First-principles data

PBE0-D3(BJ)/SMD//B3LYP-D4 run on aqueous cleavage of the Si-O bond of Si(OH)3-OH by HF with acetic acid, 3 more waters included explicitly, 1 mol dm⁻³ etchant with its components already associated, proceeds associatively (remark: this method missed its lab check) finished: Gibbs free energy of activation ΔG‡ at 25 °C for the greatest climb from the reactants or any previously reached minimum = 47.4 kJ mol⁻¹, log10 of the per-bond transition state theory rate in s⁻¹ at 25 °C with 1 M preformed etchant complex = 4.5
transition-state theory with Eckart tunneling on PBE0-D3(BJ)//ωB97X-D3(BJ) run on gas-phase protolysis TiCpCl3 + CH3OH → Ti(CH3O)CpCl2 + HCl (remark: the same calculation in ωB97M-V missed its lab check on rates) finished: log10 k_HPL at 100 °C (k in cm³/molecule/s) = -20.0, log10 k_HPL at 200 °C (k in cm³/molecule/s) = -19.1, log10 k_HPL at 300 °C (k in cm³/molecule/s) = -18.4, log10 k_HPL at 400 °C (k in cm³/molecule/s) = -18.0
r²SCAN+rVV10 on rescaled rev-vdW-DF2 geometries run on inward diffusion of F at the Ru(0001) surface, 1.7 F atoms/nm², from its most stable site on the surface to that 2.15 to 4.3 Å deep (remark: not checked against measurements) finished: overall barrier height excluding zero-point energy = 7.89 eV
rev-vdW-DF2//r²SCAN+rVV10 run on bare (111) face of copper, reaction Hf(NMe2)4 → Hf(NMe2)3* + NMe2* (Hf(NMe2)4 = tetrakis(dimethylamido)hafnium) at a full inhibitor layer of butyl(dimethylamino)dimethylsilane (bound by SiMe2(nBu)(NMe2) → SiC8H20N* + ½ H2; 1.3 per nm²), cell footprint 1.48 nm² (remark: not checked against measurements; an unconfirmed saddle; the inhibitors move aside, over an unknown barrier) finished: ETS − E(separated reactants) = 0.46 eV, activation energy from the adsorbed state = 1.20 eV
PBEsol run on hydroxylated m-HfO₂(1̄11) (2.3 terminal OH and 2.3 μ-OH per nm²), band of the O-H stretch of OH bonded to Hf (3 modes per cell), cell covering 1.3 square nanometres (remark: not checked against measurements) finished: IIR per cell (E ⊥ surface) = 32 km/mol
LAK ΔSCF on r²SCAN geometries run on amorphous multicomponent oxide with In, Ga and Zn cations in a mole ratio of 1:3:2, O atom (of a hydroxyl; neighbours Zn at 1.98 Å (which has 4 O), Ga at 2.08 Å (5 O), In at 2.21 Å (5 O); H at 1.016 Å; 1.02 Å from the defect) at interstitial H (charge -1; as a hydroxyl; nearest metals Zn at 2.2 Å, Ga at 2.5 Å, Ga at 2.7 Å, In at 2.8 Å and Ga at 3.0 Å) (remark: a learned potential made the glass; it may ionize in a larger cell; metals trap two of the electrons, and in HSE06 such forms are almost never as stable as charge +1; includes a lasting rearrangement of the glass; without the cell's charged background, about 0.2 eV higher per unit of positive charge) finished: ΔBE(O 1s) relative to the O mean in the defect-free film = 0.50 eV
B3LYP-D4/C-PCM with 12 explicit outer waters run on aqueous [Ba(H2PO4)(H2O)8]⁺, tricapped trigonal prismatic, singlet, ligand bound by 1 phosphoryl O, protonated at phosphoryl O ×2; ligand, in any protonation state: phosphate finished: average Ba–O bond distance for coordinated phosphoryl groups = 2.783 angstrom, Ba–water bond distance (avg.) = 2.917 angstrom, number of hydrogen bonds accepted from the solute by outer-shell water molecules = 14, number of hydrogen bonds accepted from outer-sphere water molecules = 7
r²SCAN+rVV10 with HSE06 band edges run on 3R-MoS₂, point defect Pᵢ (remark: a lower state may be missing; such peaks were too low in GaN) finished: vertical emission energy for radiative electron capture by the 0 state = 1.05 eV
HSE06 run on amorphous InGaZnO₄ containing an O_i defect, site whose relaxed q = 0 state is a peroxy group, bonds in Å: first O to Ga 1.94 and In 2.21, second O to In 2.10 and Zn 2.17 (remark: a learned potential made the glass; not checked against measurements, and a related check on crystals missed; one site in one model) finished: charge-state transition level (0/−2) referenced to the VBM = 1.13 eV
transition-state theory on r²SCAN+rVV10 run on bare (110) face of tungsten, reaction MoF6 → MoF5* + F* at a full inhibitor layer of acetic acid (bound by AcOH → C2H3O2* + ½ H2; 7.4 per nm²), 1.48 nm² supercell, gas pressure 10 Pa (remark: not checked against measurements; a higher saddle may lie on the way; each molecule is taken to wait as the bound ion; the adsorbed precursor is ionized, so this holds only at about one per cell; the inhibitors move aside, over an unknown barrier; with estimated vibrations) finished: log10(ν / s⁻¹) of the reaction out of the adsorbed state at 400 °C = 12.0, log10(k/s⁻¹) from the adsorbed state at 400 °C = -15.2
ωB97X-D3(BJ) run on gaseous ZrF⁺, triplet, cation of: zirconium monofluoride finished: Hirshfeld charge on Zr = 1.17 e, Hirshfeld charge on F = -0.17 e, unpaired spin population on zirconium from Hirshfeld analysis = 1.99, unpaired spin population on fluorine from Hirshfeld analysis = 0.01
r2SCAN run on h-BN in P6₃/mmc, N_B–Hᵢ complex, at the measured lattice, charge +1, C3v symmetry, atom: the defect's H, with 1 N as neighbours finished: H···A distance (A = nearest acceptor faced by N–H, here N) = 1.86 angstrom, donor–acceptor distance d(N···N) for the closest acceptor faced by N–H = 2.91 angstrom, angle at H between the donor N and the nearest acceptor (N) that the N-H group faces = 180 deg
harmonic transition-state theory on optB88-vdW//rev-vdW-DF2 run on reaction Sc(Cp)* → Sc(cyclo[CCHCHCHCH])* + H* on Al/Sc-terminated Al3Sc(111) precovered with 13.8 Al per nm², 1.16 nm² of surface per periodic cell (remark: the same calculation in rev-vdW-DF2 missed its lab check on clean surfaces' barriers) finished: base-10 logarithm of the forward reaction rate constant in s⁻¹ at 200 °C = -3.6, base-10 logarithm of the forward reaction rate constant in s⁻¹ at 300 °C = -0.8, base-10 logarithm of the forward reaction rate constant in s⁻¹ at 400 °C = 1.2
r²SCAN+rVV10 run on bare monoclinic ZrO2(-111), N atom (bonded to 2 C and Hf, and to Zr of the surface; one of 2 alike) of intact adsorbed Hf(NMe2)4, coverage 0.75 per nm² finished: d_N-C = 1.46 angstrom, d_N-Hf = 2.22 angstrom, adsorbate–surface N–Zr bond length = 2.31 angstrom, vertical position with respect to the top non-H surface atom prior to adsorption = 1.4 angstrom
PBEsol on rescaled r²SCAN geometries run on NTi in Fm3̄m, free-standing 0.48 nm diameter [111] nanowire, 14 atoms per unit cell, composition Ti₇N₇ (remark: not checked against measurements) finished: energy per atom relative to the bulk crystal at 0 K = 1.522 eV per atom, excess energy per unit nominal surface area at 0 K = 3.13 J m-2
harmonic transition-state theory on RPBE//rev-vdW-DF2 run on the reaction SiFI2* → SiI2* + F* on Si-terminated Mo3Si(110) finished: base-10 logarithm of the forward reaction rate constant in s⁻¹ at 200 °C = 2.8, base-10 logarithm of the forward reaction rate constant in s⁻¹ at 300 °C = 4.5, base-10 logarithm of the forward reaction rate constant in s⁻¹ at 400 °C = 5.7, log10 of the reverse rate coefficient in s⁻¹ per surface site at 300 °C, for unit coverages of the reacting species = 7.6